DFT results

According to DFT (PBEsol), Na₃Cl₂I (P3̄m1) has a hole mass (harmonic mean over directions) of 0.761 m_e.

According to PBE+D3(BJ), InBiSbAsSeTe₅ (Pm) has a volume of 29.6 Å³/atom.

According to PET-OMAD-S (machine-learned potential), the chalcopyrite CuGaSe₂(1 1 0) surface (I4̄2d) (6.0 Å film) has a surface energy of 0.35 J/m2.

At the PET-OMAD-S+D3(BJ) (machine-learned potential) level, the InAl₂P₃(112̄0) surface (P3m1) (8.0 Å film) shows a surface energy of 1.13 J/m2.

At the DFT (r2SCAN) level, Pt₂Ni₆GeSi₇ (Pm) shows a density of states within about 0.4 eV of the Fermi level of 0.279 states/eV per atom.

At the DFT (PBE) level, a neutral cobalt-site vacancy (next to 6 Co, 1 Ge and 6 Si) in ordered CoGe₀.₂₅Si₀.₇₅ (R3) (32-atom cell, from the pure elements) shows a defect formation energy of 1.33 eV.

At the SevenNet-0 (machine-learned potential) level, MgScGaO₄ (R3m) (remark: without LO-TO splitting) shows a top optical phonon of 642 cm-1.

According to DFT (PBEsol), a neutral ruthenium antisite on the copper site in RuCuAl₄ (I422) (24-atom cell) has a density of states within about 0.4 eV of the Fermi level of 0.494 states/eV per atom.

According to PBE+D3, a sheet of SnBeS2 (Cm) (2 layers) (remark: doubtful) has an ionization energy of 5.86 eV.

According to PBE+D3(BJ), MoReSe₄ (Cm) has an energy of formation of -0.41 eV/atom.

According to r2SCAN+SOC, a neutral aluminum-site vacancy (site 1 of 3) in ordered Ta₀.₅Nb₀.₅Al₃ (Cmmm) (under -0.75% of biaxial strain in the (010) plane ({001} on the underlying tetragonal axes), 32-atom cell) has a density of states within about 0.4 eV of the Fermi level of 0.274 states/eV per atom.

According to DFT (PBEsol), Pb₃CdTe₄ (R3̄m) has a lattice constant a of 4.480 Å and a lattice constant c of 43.73 Å.